DFT results

compound & symmetry & functional & lowest optical phonon at the zone centre (negative if imaginary) [cm⁻¹] \\
\hline
ordered W₀.₅Mo₀.₅O₃ & Pm & rVV10 & 81.20 \\
C₃Ta₂V & P3̄m1 & DFT (PBE) & 99.45 \\
ordered W₀.₅Mo₀.₅GeSi & Cm & PET-OMat-S (machine-learned potential) & 133.9 \\
ordered In₀.₈Ga₀.₂As₀.₄Sb₀.₆ & R3m & DFT (PBE) & 26.21 \\
ordered In₀.₂Ga₀.₂Al₀.₆As & Imm2 & PET-OMAD-S (machine-learned potential) & 48.23 \\
PbSSnTe & R3m & DFT (PBE) & 30.12 \\
HfTi2N3 & P-3m1 & PET-MAD-S 1.6 (machine-learned potential) & 130.7 \\
TiW₄ & Fmmm & PET-MAD-S 1.6 (machine-learned potential) & 62.79 \\
CoGe₂Pd & P2₁ & SevenNet-l3i5 (machine-learned potential) & 76.75 \\
As₂IrLaNi & P4/nmm & MACE-MPA-0 (machine-learned potential) & -48.36 \\
SnGeSeTe & R3m & DFT (PBEsol) & 69.46 \\
WAlBi & I4mm & DFT (PBE) & 113.0 \\
ordered Mg₀.₅Zn₀.₅Se & P3m1 & MACE-MPA-0 (machine-learned potential) & 40.88 \\
ordered NiGe₀.₅Si₀.₅ & P2₁ & SevenNet-0 (machine-learned potential) & 86.01 \\
Si₆Ta₂Zr & C222 & MACE-MPA-0 (machine-learned potential) & 115.8 \\
Sb₄Sr₃Zn₄ & Immm & DFT (PBEsol) & 21.31 \\
ordered Cd₀.₇₅Hg₀.₂₅Se₀.₂₅Te₀.₇₅ & R3m & Stillinger-Weber (force field) & 33.07 \\
CdSSe₂Zn₂ & Cm & Stillinger-Weber (force field) & 93.34 \\
ordered ZnS₀.₆Te₀.₄ & C2 & SevenNet-0 (machine-learned potential) & 62.22 \\
C₅Hf₆ & C2/m & DFT (PBEsol) & 136.1 \\
ordered In₀.₅Ga₀.₅Se & P6₃mc & SevenNet-l3i5+D3(BJ) (machine-learned potential) & 16.96 \\
BiSeTeTl & R3m & PET-MAD-S 1.6 (machine-learned potential) & 39.76 \\
MoN₂Ti₃ & Imm2 & PET-OMAD-S (machine-learned potential) & 196.2 \\
Ta2NbTe6 & C2/m & PET-MAD-S 1.6 (machine-learned potential) & 42.40 \\
NiSn₂Zn & P3̄m1 & DFT (PBEsol) & 120.5 \\
ordered Ta₀.₅Nb₀.₅WSi₄ & Cmm2 & DFT (PBEsol) & 104.3 \\
Y2ScInN4 & Cm & PET-MAD-S 1.6 (machine-learned potential) & 113.2 \\
CdInO₄Sc & R3m & DFT (PBE) & 57.78 \\
Al₂Ga₂N₃P & P3m1 & MACE-MPA-0 (machine-learned potential) & 82.66 \\
IrO₄Rh & Cmmm & DFT (PBEsol) & 156.0 \\
PdSi₂Ti & Pmc2₁ & PET-OMAD-S (machine-learned potential) & 92.13 \\
ordered Sc₀.₈Al₀.₂N & I4/m & DFT (PBEsol) & 115.4 \\